## BaCa19 (space group P4/mmm)
r2SCAN results
average QTAIM charge of Ba: 0.59 e
average QTAIM charge of Ca: -0.03 e

## HfZrB4 (space group P6/mmm)
r2SCAN results
average QTAIM charge of Hf: 1.71 e
average QTAIM charge of Zr: 1.62 e
average QTAIM charge of B: -0.83 e

## Zr6TiPd (space group I4/mmm)
r2SCAN results
average QTAIM charge of Zr: 0.30 e
average QTAIM charge of Ti: 0.22 e
average QTAIM charge of Pd: -2.01 e

## Hf2ZrNiPd3As4 (space group Pm)
r2SCAN results
average QTAIM charge of Hf: 1.71 e
average QTAIM charge of Zr: 1.69 e
average QTAIM charge of Ni: -0.08 e
average QTAIM charge of Pd: -0.53 e
average QTAIM charge of As: -0.86 e